Calculations on FeLaP (space group No. 129) with r2SCAN+rVV10 yield a mean Bader basin volume (La) of 29.2 Å³, a mean Bader basin volume (Fe) of 10.9 Å³ and a mean Bader basin volume (P) of 21.2 Å³.
With r2SCAN meta-GGA, we obtain for B₄CuSc (space group No. 55) a mean Bader basin volume (Sc) of 9.5 Å³, a mean Bader basin volume (Cu) of 9.8 Å³ and a mean Bader basin volume (B) of 8.8 Å³.
Calculations on BeP₂Si (space group No. 122) with r2SCAN meta-GGA yield a mean Bader basin volume (Be) of 2.3 Å³, a mean Bader basin volume (Si) of 8.5 Å³ and a mean Bader basin volume (P) of 28.0 Å³.
With r2SCAN meta-GGA, we obtain for Hf4RhPd3 (space group Pm) a mean Bader basin volume (Hf) of 14.3 Å³, a mean Bader basin volume (Rh) of 22.8 Å³ and a mean Bader basin volume (Pd) of 22.1 Å³.
Calculations on Li3CoMnO5 (space group C2/m) with r2SCAN+U yield a mean Bader basin volume (Li) of 2.8 Å³, a mean Bader basin volume (Co) of 7.1 Å³, a mean Bader basin volume (Mn) of 6.5 Å³ and a mean Bader basin volume (O) of 11.8 Å³.
Calculations on GaNiPd (space group No. 62) with r2SCAN meta-GGA yield a mean Bader basin volume (Ni) of 11.8 Å³, a mean Bader basin volume (Pd) of 16.0 Å³ and a mean Bader basin volume (Ga) of 11.5 Å³.
Calculations on Co₂CuY₂ (space group No. 15) with r2SCAN meta-GGA yield a mean Bader basin volume (Y) of 16.1 Å³, a mean Bader basin volume (Co) of 19.3 Å³ and a mean Bader basin volume (Cu) of 19.2 Å³.
With r2SCAN meta-GGA, we obtain for Ca3(PO4)2 (space group R-3m) a mean Bader basin volume (Ca) of 11.6 Å³, a mean Bader basin volume (P) of 2.6 Å³ and a mean Bader basin volume (O) of 13.5 Å³.
With r2SCAN+rVV10, we obtain for Y2PtTe (space group R-3m) a mean Bader basin volume (Y) of 16.0 Å³, a mean Bader basin volume (Pt) of 34.8 Å³ and a mean Bader basin volume (Te) of 40.2 Å³.
With r2SCAN meta-GGA, we obtain for Cu₇Sc₃Zn₂ (space group No. 166) a mean Bader basin volume (Sc) of 11.7 Å³, a mean Bader basin volume (Cu) of 15.7 Å³ and a mean Bader basin volume (Zn) of 14.7 Å³.
Calculations on half-Heusler BiDyPt with r2SCAN meta-GGA yield a mean Bader basin volume (Dy) of 17.3 Å³, a mean Bader basin volume (Pt) of 27.3 Å³ and a mean Bader basin volume (Bi) of 30.1 Å³.
With r2SCAN meta-GGA, we obtain for Ba₂EuO₆Re (space group No. 225) a mean Bader basin volume (Ba) of 23.6 Å³, a mean Bader basin volume (Eu) of 15.1 Å³, a mean Bader basin volume (Re) of 9.5 Å³ and a mean Bader basin volume (O) of 13.6 Å³.
With r2SCAN meta-GGA, we obtain for CTeZr₃ (space group No. 63) a mean Bader basin volume (Zr) of 16.2 Å³, a mean Bader basin volume (C) of 15.4 Å³ and a mean Bader basin volume (Te) of 30.4 Å³.
Calculations on O₂Te (space group No. 2) with r2SCAN+rVV10 yield a mean Bader basin volume (Te) of 16.8 Å³ and a mean Bader basin volume (O) of 14.2 Å³.
Calculations on As₆Ca₃Hf₂Sc (space group No. 12) with r2SCAN meta-GGA yield a mean Bader basin volume (Ca) of 13.7 Å³, a mean Bader basin volume (Sc) of 11.3 Å³, a mean Bader basin volume (Hf) of 14.3 Å³ and a mean Bader basin volume (As) of 32.4 Å³.
Calculations on AlSn₄ (space group No. 13) with r2SCAN meta-GGA yield a mean Bader basin volume (Al) of 15.7 Å³ and a mean Bader basin volume (Sn) of 28.8 Å³.